compound, symmetry, system, method, remark, result
fcc Pd, -, +3.6% uniaxial strain along [110], PBEsol, -, electron-phonon coupling strength λ 0.357; electron mean free path (EMFP) at 300 K 7.455 nm
monoclinic HfNbTi2C4, "P2/m, monoclinic", -, r²SCAN, -, electron-phonon coupling strength λ 0.429; electron mean free path (EMFP) at 300 K 8.269 nm
orthorhombic Rh3In4, "Cmmm, orthorhombic", -, r²SCAN, -, electron-phonon coupling strength λ 0.317; electron mean free path (EMFP) at 300 K 11.83 nm
orthorhombic Cu2Ag, "Cmcm, orthorhombic", on the lattice of Cu2In, PBEsol, -, electron-phonon coupling strength λ 0.240; electron mean free path (EMFP) at 300 K 19.76 nm
TiAs, P63/mmc, +3% uniaxial strain along [11-20], PBEsol, -, electron-phonon coupling strength λ 0.178; electron mean free path (EMFP) at 300 K 7.145 nm
AlPdNiIn, F-43m, -, r²SCAN, doubtful: two programs disagree under PBEsol, electron-phonon coupling strength λ 0.555
orthorhombic RuIr3, "Pmmm, orthorhombic", -, r²SCAN, -, electron-phonon coupling strength λ 0.478; electron mean free path (EMFP) at 300 K 7.124 nm
GaAl3, C2/m, -, r²SCAN, -, electron-phonon coupling strength λ 0.539; electron mean free path (EMFP) at 300 K 15.28 nm
orthorhombic Zr2NbMoN4, "Pmm2, orthorhombic", -, r²SCAN, -, electron-phonon coupling strength λ 0.669; electron mean free path (EMFP) at 300 K 2.894 nm
LaPt3, Pm-3m, -, PBEsol, -, electron-phonon coupling strength λ 0.227; electron mean free path (EMFP) at 300 K 13.71 nm
cubic Au7Sn, "Fm-3m, cubic", -, r²SCAN, -, electron-phonon coupling strength λ 0.449; electron mean free path (EMFP) at 300 K 9.109 nm
cubic Nb3W5, "Im-3m, cubic", -, r²SCAN, -, electron-phonon coupling strength λ 0.208; electron mean free path (EMFP) at 300 K 22.28 nm
monoclinic Nb2Ti2CN, "Pm, monoclinic", -, r²SCAN, -, electron-phonon coupling strength λ 0.485; electron mean free path (EMFP) at 300 K 3.520 nm
A15 Mo3Sn, -, -, PBEsol, -, electron-phonon coupling strength λ 0.445; electron mean free path (EMFP) at 300 K 5.822 nm
orthorhombic ordered W1.5Mo0.5Co, "Fmm2, orthorhombic", -, r²SCAN, -, electron-phonon coupling strength λ 0.915; electron mean free path (EMFP) at 300 K 1.784 nm
orthorhombic Hf2CN, "Pmma, orthorhombic", -, r²SCAN, -, electron-phonon coupling strength λ 0.994; electron mean free path (EMFP) at 300 K 3.641 nm
orthorhombic HfNb2Mo3, "Amm2, orthorhombic", -, r²SCAN, -, electron-phonon coupling strength λ 0.587; electron mean free path (EMFP) at 300 K 5.742 nm
monoclinic Ta3VC2, "Pm, monoclinic", on the lattice of Ta3NbC2, PBEsol, -, electron-phonon coupling strength λ 0.199; electron mean free path (EMFP) at 300 K 10.73 nm
orthorhombic TaVGe, "Fmmm, orthorhombic", on the lattice of TaNbGe, PBEsol, doubtful, electron-phonon coupling strength λ 0.964; electron mean free path (EMFP) at 300 K 1.316 nm
cubic Cu7Ge, "Fm-3m, cubic", +0.75% shear strain between [110] and [001], r²SCAN, -, electron-phonon coupling strength λ 0.206; electron mean free path (EMFP) at 300 K 19.50 nm
cubic Zr3In, "Pm-3n, cubic", -, r²SCAN, -, electron-phonon coupling strength λ 0.586; electron mean free path (EMFP) at 300 K 2.939 nm
YNi2B2C, I4/mmm, +1.2% biaxial strain in the (100) plane, r²SCAN, -, electron-phonon coupling strength λ 0.948; electron mean free path (EMFP) at 300 K 3.190 nm
orthorhombic Ti3ZnAl2, "Cmmm, orthorhombic", -, r²SCAN, -, electron-phonon coupling strength λ 0.390; electron mean free path (EMFP) at 300 K 4.561 nm
cubic V3W5, "Im-3m, cubic", on the lattice of Nb3W5, PBEsol, -, electron-phonon coupling strength λ 0.243; electron mean free path (EMFP) at 300 K 13.46 nm
fluorite-type LaH2, "Fm-3m, cubic", +2% biaxial strain in the (110) plane, PBEsol, -, electron-phonon coupling strength λ 0.199; electron mean free path (EMFP) at 300 K 10.26 nm
tetragonal TiNiSi4, "P4/mmm, tetragonal", -1.6% biaxial strain in the (100) plane, r²SCAN, -, electron-phonon coupling strength λ 0.238; electron mean free path (EMFP) at 300 K 11.03 nm
NiB, Cmcm, -, PBEsol, -, electron-phonon coupling strength λ 0.223; electron mean free path (EMFP) at 300 K 11.80 nm
orthorhombic VRh, "Cmmm, orthorhombic", -, PBEsol, -, electron-phonon coupling strength λ 0.307; electron mean free path (EMFP) at 300 K 6.769 nm
BaCa2Mg, Fm-3m, -, r²SCAN, doubtful: two programs disagree under PBEsol, electron-phonon coupling strength λ 0.217
orthorhombic TaTi2W2Mo, "Amm2, orthorhombic", -, r²SCAN, -, electron-phonon coupling strength λ 0.714; electron mean free path (EMFP) at 300 K 4.402 nm
Zn2Sc2Zr, I4/mmm, -, PBEsol, doubtful, electron-phonon coupling strength λ 0.544
orthorhombic IrAgCu2Al4, "Cmm2, orthorhombic", -, r²SCAN, -, electron-phonon coupling strength λ 0.536; electron mean free path (EMFP) at 300 K 5.960 nm